Relaxed structures from a DFT study of SiHCl3 adsorbed on Si-terminated Mo3Si(110) precovered with 7.4 Br per nm²

They can include metastable forms and reference structures, such as a clean host or a free molecule. Learned potentials proposed many of the starting structures, and made any amorphous part.

A slab (Br10Cl3HMo48Si25), relaxed in rev-vdW-DF2 with the first 32 atoms held:
87
Lattice="11.9807 0 0 -3.9936 11.2955 0 0 0 27.5" pbc="T T F"
Si 5.99 0 6
Si 9.984 1.412 6
Si 1.997 2.824 6
Si 5.99 4.236 6
Si -1.997 5.648 6
Si 1.997 7.06 6
Si 5.99 8.472 6
Si -1.997 9.884 6
Mo 0.499 0.706 6.865
Mo 3.494 0.706 6.865
Mo -0.499 3.53 6.865
Mo 8.486 3.53 6.865
Mo 4.493 6.354 6.865
Mo 7.488 6.354 6.865
Mo 0.499 9.178 6.865
Mo 3.494 9.178 6.865
Mo 7.987 0.706 7.729
Mo 5.99 2.118 7.729
Mo 3.994 3.53 7.729
Mo 1.997 4.942 7.729
Mo 0 6.354 7.729
Mo -1.997 7.766 7.729
Mo 7.987 9.178 7.729
Mo 5.99 10.589 7.729
Mo 1.498 2.118 8.594
Mo 10.483 2.118 8.594
Mo 6.489 4.942 8.594
Mo 9.485 4.942 8.594
Mo 2.496 7.766 8.594
Mo 5.491 7.766 8.594
Mo -1.498 10.589 8.594
Mo 1.498 10.589 8.594
Si 3.996 1.403 9.441
Si 7.976 2.826 9.429
Si 0.009 4.238 9.429
Si 4.009 5.64 9.438
Si 8.003 7.069 9.437
Si -0.003 8.465 9.419
Si 3.98 9.897 9.422
Si 7.98 11.287 9.441
Mo 9.414 0.635 10.313
Mo 2.576 3.603 10.334
Mo 1.451 6.261 10.323
Mo -1.44 6.419 10.316
Mo -2.536 9.123 10.334
Mo 6.539 9.239 10.324
Mo 6.536 0.83 10.37
Mo 5.431 3.412 10.371
Mo 0.004 2.116 11.073
Mo 9.983 3.522 11.142
Mo 7.985 4.939 11.107
Mo 6.003 6.388 11.102
Mo 4.01 7.778 11.139
Mo 1.994 9.163 11.064
Mo 1.993 0.692 11.158
Mo -0.013 10.581 11.152
Mo -0.402 7.931 12.043
Mo 4.413 10.407 12.028
Mo 0.367 4.787 12.091
Mo 3.591 5.146 12.084
Mo 8.392 7.66 12.069
Mo 7.589 10.673 12.064
Mo 4.321 1.86 12.246
Mo 7.672 2.377 12.234
Si 9.999 1.384 12.669
Si 1.976 2.822 12.674
Si 6.011 4.278 12.661
Si -1.944 5.671 12.702
Si 1.987 7.036 12.689
Si 1.994 11.243 12.664
Si 6.053 8.522 12.854
Si -2.048 9.817 12.868
Br 4.776 4.991 14.528
Br 3.225 10.482 14.508
Br 11.037 0.551 14.586
Br 0.989 3.827 14.609
Br 8.867 6.476 14.588
Br 0.638 7.762 14.564
Br 4.295 1.652 14.753
Br 7.814 2.624 14.754
Br 5.86 8.302 15.149
Br -1.868 10.134 15.132
H 3.106 6.783 16.01
Si 2.977 6.884 17.475
Cl 2.77 8.849 18.002
Cl 1.324 5.837 18.075
Cl 4.646 6.097 18.353

A slab (Br10Cl3HMo48Si25), relaxed in rev-vdW-DF2 with the first 32 atoms held:
87
Lattice="11.9807 0 0 -3.9936 11.2955 0 0 0 27.5" pbc="T T F"
Si 5.99 0 6
Si 9.984 1.412 6
Si 1.997 2.824 6
Si 5.99 4.236 6
Si -1.997 5.648 6
Si 1.997 7.06 6
Si 5.99 8.472 6
Si -1.997 9.884 6
Mo 0.499 0.706 6.865
Mo 3.494 0.706 6.865
Mo -0.499 3.53 6.865
Mo 8.486 3.53 6.865
Mo 4.493 6.354 6.865
Mo 7.488 6.354 6.865
Mo 0.499 9.178 6.865
Mo 3.494 9.178 6.865
Mo 7.987 0.706 7.729
Mo 5.99 2.118 7.729
Mo 3.994 3.53 7.729
Mo 1.997 4.942 7.729
Mo 0 6.354 7.729
Mo -1.997 7.766 7.729
Mo 7.987 9.178 7.729
Mo 5.99 10.589 7.729
Mo 1.498 2.118 8.594
Mo 10.483 2.118 8.594
Mo 6.489 4.942 8.594
Mo 9.485 4.942 8.594
Mo 2.496 7.766 8.594
Mo 5.491 7.766 8.594
Mo -1.498 10.589 8.594
Mo 1.498 10.589 8.594
Si 3.988 1.418 9.428
Si 7.973 2.839 9.433
Si 0.015 4.22 9.431
Si 3.998 5.642 9.428
Si 7.985 7.068 9.422
Si 4.004 9.898 9.449
Si -3.991 11.288 9.421
Si -0.01 8.458 9.451
Mo 9.438 0.643 10.339
Mo 6.534 0.791 10.316
Mo 1.45 6.267 10.318
Mo -1.451 6.418 10.34
Mo -2.531 9.095 10.319
Mo 6.525 9.261 10.317
Mo 5.395 3.438 10.368
Mo 2.593 3.623 10.37
Mo 2.002 0.71 11.107
Mo -0.031 2.099 11.096
Mo 9.984 3.53 11.142
Mo 8.018 4.96 11.096
Mo 5.987 6.35 11.107
Mo 3.992 7.767 11.146
Mo 1.996 9.179 11.078
Mo 0.004 10.591 11.153
Mo 7.626 2.25 12.032
Mo 0.356 4.802 12.031
Mo 8.395 7.593 12.049
Mo 7.577 10.766 12.044
Mo -0.448 7.892 12.127
Mo 4.44 10.461 12.124
Mo 4.307 1.858 12.231
Mo 3.691 5.211 12.232
Si 1.956 2.799 12.657
Si 6.033 4.257 12.659
Si 1.98 7.077 12.665
Si 5.999 8.546 12.708
Si -2.008 9.809 12.71
Si 2.024 11.284 12.675
Si 9.957 1.371 12.857
Si -1.977 5.686 12.856
Br 7.109 3.307 14.502
Br 0.893 3.755 14.503
Br 7.174 7.611 14.543
Br -3.206 10.771 14.53
Br 0.809 7.675 14.617
Br 3.184 10.612 14.623
Br 4.079 1.723 14.75
Br 3.915 5.425 14.75
Br 10.108 1.599 15.146
Br 9.856 5.45 15.141
H -0.353 10.245 15.785
Si -0.527 10.107 17.242
Cl -1.585 8.4 17.635
Cl 2.446 0.426 17.971
Cl 1.314 9.995 18.126

A slab (Br10Cl3HMo48Si25), relaxed in rev-vdW-DF2 with the first 32 atoms held:
87
Lattice="11.9807 0 0 -3.9936 11.2955 0 0 0 27.5" pbc="T T F"
Si 5.99 0 6
Si 9.984 1.412 6
Si 1.997 2.824 6
Si 5.99 4.236 6
Si -1.997 5.648 6
Si 1.997 7.06 6
Si 5.99 8.472 6
Si -1.997 9.884 6
Mo 0.499 0.706 6.865
Mo 3.494 0.706 6.865
Mo -0.499 3.53 6.865
Mo 8.486 3.53 6.865
Mo 4.493 6.354 6.865
Mo 7.488 6.354 6.865
Mo 0.499 9.178 6.865
Mo 3.494 9.178 6.865
Mo 7.987 0.706 7.729
Mo 5.99 2.118 7.729
Mo 3.994 3.53 7.729
Mo 1.997 4.942 7.729
Mo 0 6.354 7.729
Mo -1.997 7.766 7.729
Mo 7.987 9.178 7.729
Mo 5.99 10.589 7.729
Mo 1.498 2.118 8.594
Mo 10.483 2.118 8.594
Mo 6.489 4.942 8.594
Mo 9.485 4.942 8.594
Mo 2.496 7.766 8.594
Mo 5.491 7.766 8.594
Mo -1.498 10.589 8.594
Mo 1.498 10.589 8.594
Si 0.009 0.001 9.442
Si 3.999 1.417 9.422
Si 7.988 2.816 9.429
Si 0.006 4.246 9.441
Si 3.991 5.63 9.437
Si 7.981 7.069 9.43
Si -0.018 8.48 9.419
Si 4.006 9.872 9.437
Mo 9.443 0.608 10.333
Mo 6.562 0.782 10.323
Mo 5.449 3.453 10.318
Mo 2.535 3.587 10.334
Mo 1.456 6.287 10.324
Mo -1.456 6.443 10.313
Mo -2.598 9.093 10.369
Mo 6.58 9.273 10.372
Mo 9.987 3.528 11.072
Mo 7.992 4.945 11.142
Mo 5.992 6.359 11.11
Mo 3.966 7.743 11.102
Mo 1.992 9.158 11.136
Mo 0.013 10.597 11.064
Mo 2.002 0.722 11.154
Mo 0.013 2.127 11.158
Mo 4.375 1.971 12.049
Mo -0.352 7.903 12.023
Mo 7.59 2.296 12.091
Mo 0.454 4.82 12.063
Mo 3.563 5.067 12.069
Mo 4.332 10.43 12.081
Mo 8.296 7.508 12.237
Mo 7.673 10.835 12.245
Si 6.011 0.012 12.687
Si 9.981 1.434 12.671
Si 5.984 4.176 12.704
Si -1.969 5.644 12.667
Si 5.949 8.445 12.67
Si -1.95 9.901 12.661
Si 2.046 2.895 12.864
Si 1.971 6.986 12.855
Br -0.82 8.957 14.494
Br 4.845 9.392 14.531
Br 4.921 1 14.588
Br 8.711 2.039 14.603
Br -0.836 4.951 14.586
Br 4.834 5.014 14.589
Br 8.112 7.298 14.756
Br 7.84 10.938 14.755
Br 1.804 2.641 15.132
Br 2.116 7.264 15.142
H -1.46 11.205 16.418
Si -1.715 10.951 17.846
Cl -2.094 8.96 18.133
Cl 0.667 0.753 18.461
Cl 3.932 0.199 18.922

A slab (Br10Cl3HMo48Si25), relaxed in rev-vdW-DF2 with the first 32 atoms held:
87
Lattice="11.9807 0 0 -3.9936 11.2955 0 0 0 27.5" pbc="T T F"
Si 5.99 0 6
Si 9.984 1.412 6
Si 1.997 2.824 6
Si 5.99 4.236 6
Si -1.997 5.648 6
Si 1.997 7.06 6
Si 5.99 8.472 6
Si -1.997 9.884 6
Mo 0.499 0.706 6.865
Mo 3.494 0.706 6.865
Mo -0.499 3.53 6.865
Mo 8.486 3.53 6.865
Mo 4.493 6.354 6.865
Mo 7.488 6.354 6.865
Mo 0.499 9.178 6.865
Mo 3.494 9.178 6.865
Mo 7.987 0.706 7.729
Mo 5.99 2.118 7.729
Mo 3.994 3.53 7.729
Mo 1.997 4.942 7.729
Mo 0 6.354 7.729
Mo -1.997 7.766 7.729
Mo 7.987 9.178 7.729
Mo 5.99 10.589 7.729
Mo 1.498 2.118 8.594
Mo 10.483 2.118 8.594
Mo 6.489 4.942 8.594
Mo 9.485 4.942 8.594
Mo 2.496 7.766 8.594
Mo 5.491 7.766 8.594
Mo -1.498 10.589 8.594
Mo 1.498 10.589 8.594
Si 4.01 1.42 9.437
Si 7.984 2.817 9.421
Si -0.014 4.249 9.421
Si 3.986 5.639 9.441
Si 7.99 7.05 9.442
Si -0.011 8.475 9.43
Si 4.002 9.885 9.429
Si -3.978 11.288 9.436
Mo 9.438 0.613 10.323
Mo 6.548 0.771 10.318
Mo 5.452 3.474 10.334
Mo 2.545 3.591 10.323
Mo 1.427 6.284 10.312
Mo 6.568 9.249 10.332
Mo -1.452 6.479 10.369
Mo -2.556 9.061 10.371
Mo 2.009 0.739 11.102
Mo 0.016 2.129 11.136
Mo 9.981 3.515 11.064
Mo 3.997 7.763 11.072
Mo 1.995 9.171 11.143
Mo -0.004 10.586 11.11
Mo 7.974 4.932 11.152
Mo 5.986 6.339 11.158
Mo 7.587 2.278 12.048
Mo 0.42 4.761 12.026
Mo 4.399 2.012 12.069
Mo 3.597 5.025 12.063
Mo 4.358 10.433 12.091
Mo 7.584 10.792 12.081
Mo 8.316 7.511 12.246
Mo -0.319 8.028 12.238
Si 6.044 0.026 12.705
Si 9.98 1.388 12.688
Si 9.98 5.598 12.661
Si 2.009 7.031 12.666
Si 5.969 8.468 12.672
Si -1.986 9.93 12.669
Si 2.057 2.872 12.851
Si 5.942 4.167 12.869
Br -0.772 4.836 14.504
Br -3.247 10.652 14.532
Br 4.87 0.833 14.59
Br 8.687 2.09 14.583
Br 3.059 6.195 14.581
Br 4.97 9.464 14.604
Br 8.292 7.3 14.753
Br -0.172 8.283 14.76
Br 1.839 2.642 15.134
Br 6.123 4.479 15.134
H 0.845 6.314 16.955
Cl -0.24 3.93 18.191
Cl 2.986 4.81 18.199
Si 1.064 5.511 18.174
Cl 0.742 6.668 19.827

A slab (Br10Mo48Si24), relaxed in rev-vdW-DF2 with the first 32 atoms held:
82
Lattice="11.9807 0 0 -3.9936 11.2955 0 0 0 27.5" pbc="T T F"
Si 5.99 0 6
Si 9.984 1.412 6
Si 1.997 2.824 6
Si 5.99 4.236 6
Si -1.997 5.648 6
Si 1.997 7.06 6
Si 5.99 8.472 6
Si -1.997 9.884 6
Mo 0.499 0.706 6.865
Mo 3.494 0.706 6.865
Mo -0.499 3.53 6.865
Mo 8.486 3.53 6.865
Mo 4.493 6.354 6.865
Mo 7.488 6.354 6.865
Mo 0.499 9.178 6.865
Mo 3.494 9.178 6.865
Mo 7.987 0.706 7.729
Mo 5.99 2.118 7.729
Mo 3.994 3.53 7.729
Mo 1.997 4.942 7.729
Mo 0 6.354 7.729
Mo -1.997 7.766 7.729
Mo 7.987 9.178 7.729
Mo 5.99 10.589 7.729
Mo 1.498 2.118 8.594
Mo 10.483 2.118 8.594
Mo 6.489 4.942 8.594
Mo 9.485 4.942 8.594
Mo 2.496 7.766 8.594
Mo 5.491 7.766 8.594
Mo -1.498 10.589 8.594
Mo 1.498 10.589 8.594
Si 3.996 1.403 9.442
Si 7.976 2.827 9.429
Si 0.008 4.237 9.429
Si 4.009 5.641 9.437
Si 8.003 7.068 9.437
Si -0.003 8.465 9.421
Si 3.979 9.897 9.421
Si 7.98 11.286 9.441
Mo 9.414 0.636 10.313
Mo 2.575 3.602 10.332
Mo 1.451 6.261 10.322
Mo -1.439 6.419 10.317
Mo -2.536 9.122 10.334
Mo 6.539 9.239 10.324
Mo 6.536 0.831 10.37
Mo 5.432 3.413 10.371
Mo 0.003 2.115 11.072
Mo 9.982 3.524 11.142
Mo 7.983 4.939 11.11
Mo 6.002 6.388 11.103
Mo 4.01 7.778 11.137
Mo 1.994 9.163 11.064
Mo 1.992 0.691 11.158
Mo -0.013 10.58 11.152
Mo -0.399 7.926 12.047
Mo 4.413 10.408 12.028
Mo 0.365 4.786 12.09
Mo 3.59 5.144 12.079
Mo 8.392 7.66 12.069
Mo 7.59 10.672 12.064
Mo 4.321 1.863 12.245
Mo 7.67 2.383 12.237
Si 9.998 1.385 12.667
Si 1.976 2.821 12.671
Si 6.002 4.283 12.668
Si -1.943 5.674 12.703
Si 1.993 7.034 12.687
Si 1.992 11.244 12.662
Si 6.051 8.52 12.853
Si -2.045 9.815 12.867
Br 4.739 5.004 14.531
Br 3.229 10.495 14.507
Br 11.036 0.546 14.585
Br 0.975 3.816 14.603
Br 8.866 6.479 14.589
Br 0.701 7.738 14.582
Br 4.298 1.656 14.751
Br 7.818 2.634 14.756
Br 5.837 8.29 15.141
Br -1.857 10.129 15.131
